Calculated properties

With ωB97X-D3(BJ), we obtain for the product-complex minimum on the gas-phase potential energy surface for H2O + Si(OCH3)(OSiH3)3 → Si(OH)(OSiH3)3 + CH3OH (singlet; second reactant: a molecular model of a methoxy group; surface modeled: silica) a H–O separation for the bond that undergoes scission in the reaction of 1.90 Å, a MBO(H–O) for the bond broken during the reaction of 0.06, a C–O separation for the bond that undergoes scission in the reaction of 3.60 Å, a MBO(C–O) for the bond broken during the reaction of 0.00, a H-O internuclear distance for the bond formed in going from reactants to products of 0.98 Å and a H–O Mayer BO (bond made in the reaction) of 0.89. Calculations on the transition state of the gas-phase reaction Hf(CH3O)3Cp + HOSiH2OSiH2OH → Hf(OSiH2OSiH2OH)(CH3O)2Cp + CH3OH (singlet path; second reactant: a molecular model of a pair of neighbouring silanols; surface modeled: silica) with ωB97X-D3(BJ) yield a H-O distance (forming bond) of 1.25 Å and a Mayer bond order of the forming H-O bond of 0.41. Calculations on the transition state of the gas-phase reaction MoOF4 + SiF(OH)(OSiH3)2 → Mo(OSiF(OSiH3)2)(OH)F4 (singlet path; second reactant: a molecular model of a silanol beside a fluoride; surface modeled: silica) with ωB97X-D3(BJ) yield a breaking H–O bond length of 1.31 Å, a breaking-bond H-O MBO of 0.31, a Mo-O distance (forming bond) of 2.05 Å, a Mayer bond order of the forming Mo-O bond of 0.65, a H-O distance (forming bond) of 1.15 Å and a Mayer bond order of the forming H-O bond of 0.56. With ωB97X-D3(BJ), we obtain for the reactant complex of the gas-phase addition MoO2Br2 + H2O → MoO(OH)2Br2 (singlet) a H–O separation for the bond that undergoes scission in the reaction of 0.97 Å, a MBO(H–O) for the bond broken during the reaction of 0.96, a Mo-O internuclear distance for the bond formed in going from reactants to products of 2.40 Å, a Mo–O Mayer BO (bond made in the reaction) of 0.24, a H-O internuclear distance for the bond formed in going from reactants to products of 3.53 Å and a H–O Mayer BO (bond made in the reaction) of 0.00. With ωB97X-D3(BJ), we obtain for the transition state in the vapor-phase reaction of Si(CH3)3(OCH3) and B(OH)(OSiH3)2 (product Si(CH3)3(OB(OSiH3)2), byproduct CH3OH) (singlet path; second reactant: a molecular model of boron's hydroxyl; surface modeled: silica) a H-O distance (forming bond) of 1.03 Å and a Mayer bond order of the forming H-O bond of 0.77. With ωB97X-D3(BJ), we obtain for the reactant complex of the gas-phase reaction Al(CH3CH(CH3)O)(CH3)2 + Si(OH)(CH3)(OSiH3)2 → Al(OSi(CH3)(OSiH3)2)(CH3)2 + CH3CH(CH3)OH (singlet; second reactant: a molecular model of a silanol beside a methyl; surface modeled: a low-k organosilicate) a H-O internuclear distance for the bond formed in going from reactants to products of 1.64 Å and a H–O Mayer BO (bond made in the reaction) of 0.13. Calculations on the product complex (PC) for the silylation Nb(CH3O)5(g) + SiH4(g) → Nb(CH3O)4(SiH3)(g) + CH3OH(g) (spin multiplicity 1) with ωB97X-D3(BJ) yield a H-O internuclear distance for the bond formed in going from reactants to products of 0.97 Å and a H–O Mayer BO (bond made in the reaction) of 0.92. Calculations on the reactant complex of the gas-phase reaction Ru(tmm)(CO)2 + Si(OH)(NH2)3 → RuH(OSi(NH2)3)(tmm)(CO)2 (singlet; second reactant: a molecular model of a silanol on nitride; surface modeled: silicon nitride; tmm: trimethylenemethane) with ωB97X-D3(BJ) yield a H–O separation for the bond that undergoes scission in the reaction of 0.97 Å, a MBO(H–O) for the bond broken during the reaction of 0.89, a Ru-H internuclear distance for the bond formed in going from reactants to products of 2.83 Å, a Ru–H Mayer BO (bond made in the reaction) of 0.02, a Ru-O internuclear distance for the bond formed in going from reactants to products of 3.47 Å and a Ru–O Mayer BO (bond made in the reaction) of 0.00. Calculations on the first-order saddle point on the gas-phase potential energy surface for H2O + cyclo[OSiH2OSiH2] → HOSiH2OSiH2OH (singlet path; second reactant: a molecular model of a siloxane ring of two Si; surface modeled: silica) with ωB97X-D3(BJ) yield a breaking H–O bond length of 1.08 Å, a breaking-bond H-O MBO of 0.68, a breaking Si–O bond length of 2.00 Å, a breaking-bond Si-O MBO of 0.59, a H-O distance (forming bond) of 1.39 Å and a Mayer bond order of the forming H-O bond of 0.27. With ωB97X-D3(BJ), we obtain for the reactant complex of the gas-phase reaction MoCp2 + HOSiH2OSiH2OH → MoH(OSiH2OSiH2OH)Cp2 (triplet; second reactant: a molecular model of a pair of neighbouring silanols; surface modeled: silica) a H–O separation for the bond that undergoes scission in the reaction of 0.97 Å, a MBO(H–O) for the bond broken during the reaction of 0.89, a Mo-H internuclear distance for the bond formed in going from reactants to products of 2.71 Å, a Mo–H Mayer BO (bond made in the reaction) of 0.05, a Mo-O internuclear distance for the bond formed in going from reactants to products of 3.63 Å and a Mo–O Mayer BO (bond made in the reaction) of 0.00. Calculations on the transition state of the gas-phase reaction Ru(dmbd)(CO)2 + Si(OH)(NH2)3 → RuH(OSi(NH2)3)(dmbd)(CO)2 (singlet path; second reactant: a molecular model of a silanol on nitride; surface modeled: silicon nitride; dmbd: 2,3-dimethylbutadiene) with ωB97X-D3(BJ) yield a breaking H–O bond length of 1.47 Å, a breaking-bond H-O MBO of 0.20, a Ru-H distance (forming bond) of 1.60 Å, a Mayer bond order of the forming Ru-H bond of 0.62, a Ru-O distance (forming bond) of 2.15 Å and a Mayer bond order of the forming Ru-O bond of 0.45. With ωB97X-D3(BJ), we obtain for the reactant complex of the gas-phase reaction CoCp(CO) + SiH3OH → CoH(OSiH3)Cp(CO) (triplet; second reactant: a molecular model of a lone silanol, in its smallest model; surface modeled: silica) a H–O separation for the bond that undergoes scission in the reaction of 0.96 Å, a MBO(H–O) for the bond broken during the reaction of 0.92, a Co-H internuclear distance for the bond formed in going from reactants to products of 2.74 Å, a Co–H Mayer BO (bond made in the reaction) of 0.02, a Co-O internuclear distance for the bond formed in going from reactants to products of 2.26 Å and a Co–O Mayer BO (bond made in the reaction) of 0.20. With ωB97X-D3(BJ), we obtain for the reactant complex of the gas-phase reaction CH3C(O)OH + SiCl(OSiH3)3 → HCl + Si(OSiH3)3(OC(O)(CH3)) (singlet; second reactant: a molecular model of a chloride; surface modeled: silica) a H–O separation for the bond that undergoes scission in the reaction of 0.98 Å, a MBO(H–O) for the bond broken during the reaction of 0.94, a Si–Cl separation for the bond that undergoes scission in the reaction of 2.04 Å, a MBO(Si–Cl) for the bond broken during the reaction of 1.21, a H-Cl internuclear distance for the bond formed in going from reactants to products of 4.57 Å and a H–Cl Mayer BO (bond made in the reaction) of 0.00. Calculations on the gas-phase reaction Ru(chd)(CO)2 + C6H5OH → RuH(OC6H5)(chd)(CO)2 (second reactant: a molecular model of a phenolic hydroxyl; surface modeled: an oxidised carbon mask, or a resist; chd: 1,3-cyclohexadiene) with ωB97X-D3(BJ) yield an interatomic distance of the former H–O bond in the product of 2.96 Å, a H–O Mayer bond order in the product (broken bond) of 0.00, a d(Ru–H) of the new bond in the product of 1.55 Å, a MBO(Ru–H) for the new bond in the product of 0.92, a d(Ru–O) of the new bond in the product of 1.98 Å and a MBO(Ru–O) for the new bond in the product of 0.55. With ωB97X-D3(BJ), we obtain for the gas-phase protolysis Co(acac)2 + N2H4 → Co(NH2NH)(acac) + Hacac (Hacac: acetylacetone (enol), acac: acetylacetonate) a newly formed H–O bond distance in product 2 of 1.01 Å and a Mayer's bond order for the new hydrogen-oxygen bond in the second-listed product of 0.86. Calculations on the reactant complex of the gas-phase reaction Al(CH3CH(CH3)O)(CH3)2 + Si(NH2)(OSiH3)3 → Al(NHSi(OSiH3)3)(CH3)2 + CH3CH(CH3)OH (singlet; second reactant: a molecular model of an amino group on oxide; surface modeled: silicon oxynitride) with ωB97X-D3(BJ) yield a H-O internuclear distance for the bond formed in going from reactants to products of 3.25 Å and a H–O Mayer BO (bond made in the reaction) of 0.00. Calculations on the product complex of the gas-phase protolysis Pt(acac)2 + HCl → Pt(acac)Cl + Hacac (singlet; Hacac: acetylacetone (enol), acac: acetylacetonate) with ωB97X-D3(BJ) yield a H-O internuclear distance for the bond formed in going from reactants to products of 1.00 Å and a H–O Mayer BO (bond made in the reaction) of 0.86. Calculations on the gas-phase reaction CH3C(O)OH + Si(OCH3)(OSiH3)3 → CH3OH + Si(OSiH3)3(OC(O)(CH3)) (second reactant: a molecular model of a methoxy group; surface modeled: silica) with ωB97X-D3(BJ) yield a H-O bond length in the first product (bond formed by the reaction) of 0.96 Å, a H–O Mayer bond order in the first product (new bond) of 0.98, a newly formed Si–O bond distance in product 2 of 1.68 Å, a Mayer's bond order for the new silicon-oxygen bond in the second-listed product of 1.11 and a q_Hirshfeld(Si) at the reaction site in the second product of 0.62 e. With ωB97X-D3(BJ), we obtain for the reactant complex of the gas-phase protolysis Ir(acac)(CO)2 + HN(CH3)2 → Ir(N(CH3)2)(CO)2 + Hacac (singlet; Hacac: acetylacetone (enol), acac: acetylacetonate) a H-O internuclear distance for the bond formed in going from reactants to products of 1.78 Å and a H–O Mayer BO (bond made in the reaction) of 0.14. With ωB97X-D3(BJ), we obtain for the prereaction complex for the addition WO2Cl2(g) + H2O(g) → WO(OH)2Cl2(g) (spin multiplicity 1) a H–O separation for the bond that undergoes scission in the reaction of 0.97 Å, a MBO(H–O) for the bond broken during the reaction of 0.96, a W-O internuclear distance for the bond formed in going from reactants to products of 2.39 Å, a W–O Mayer BO (bond made in the reaction) of 0.25, a H-O internuclear distance for the bond formed in going from reactants to products of 3.57 Å and a H–O Mayer BO (bond made in the reaction) of 0.00. Calculations on the gas-phase reaction Ru(chd)(CO)2 + HOSiH2OSiH2OH → RuH(OSiH2OSiH2OH)(chd)(CO)2 (second reactant: a molecular model of a pair of neighbouring silanols; surface modeled: silica; chd: 1,3-cyclohexadiene) with ωB97X-D3(BJ) (remark: the new group bends back onto the metal, which a surface may not allow) yield an interatomic distance of the former H–O bond in the product of 2.63 Å, a H–O Mayer bond order in the product (broken bond) of 0.00, a d(Ru–H) of the new bond in the product of 1.56 Å, a MBO(Ru–H) for the new bond in the product of 0.90, a d(Ru–O) of the new bond in the product of 2.05 Å and a MBO(Ru–O) for the new bond in the product of 0.46. With ωB97X-D3(BJ), we obtain for the reactant complex of the gas-phase reaction Ru(tmm)(CO)2 + Si(OOH)(OSiH3)3 → RuH(OOSi(OSiH3)3)(tmm)(CO)2 (singlet; second reactant: a molecular model of a hydroperoxide; surface modeled: silica; tmm: trimethylenemethane) a H–O separation for the bond that undergoes scission in the reaction of 0.97 Å, a MBO(H–O) for the bond broken during the reaction of 0.96, a Ru-H internuclear distance for the bond formed in going from reactants to products of 4.38 Å, a Ru–H Mayer BO (bond made in the reaction) of 0.00, a Ru-O internuclear distance for the bond formed in going from reactants to products of 4.78 Å and a Ru–O Mayer BO (bond made in the reaction) of 0.00. With ωB97X-D3(BJ), we obtain for the gas-phase reaction Ru(dmbd)(CO)2 + Si(OH)(NH2)3 → RuH(OSi(NH2)3)(dmbd)(CO)2 (second reactant: a molecular model of a silanol on nitride; surface modeled: silicon nitride; dmbd: 2,3-dimethylbutadiene) (remark: the new group bends back onto the metal, which a surface may not allow; the path may end in a higher isomer of the product) an interatomic distance of the former H–O bond in the product of 3.74 Å, a H–O Mayer bond order in the product (broken bond) of 0.03, a d(Ru–H) of the new bond in the product of 1.59 Å, a MBO(Ru–H) for the new bond in the product of 0.90, a d(Ru–O) of the new bond in the product of 2.18 Å and a MBO(Ru–O) for the new bond in the product of 0.46. Calculations on the gas-phase addition WO2Cl2 + H2O → WO(OH)2Cl2 with ωB97X-D3(BJ) yield an interatomic distance of the former H–O bond in the product of 4.17 Å, a H–O Mayer bond order in the product (broken bond) of 0.00, a d(W–O) of the new bond in the product of 1.87 Å, a MBO(W–O) for the new bond in the product of 1.20, a d(H–O) of the new bond in the product of 0.96 Å and a MBO(H–O) for the new bond in the product of 0.93.